First-principles data

crystal, space group, system, theory, mean density of states in a window of roughly ±0.2 eV centred on EF [states/eV per atom], largest local spin magnetic moment μ_spin [μB]
cubic Al1 Sb1 V6, Pm-3, lattice fixed to that of V₆AlAs, DFT (PBEsol), 1.455, 0.001